Simulation summary

PET-OMAD-S (machine-learned potential) gives Ta₃Ge₅ [P4/mmm, no. 123] (remark: without LO-TO splitting) an ω_max(Γ) of 206 1/cm.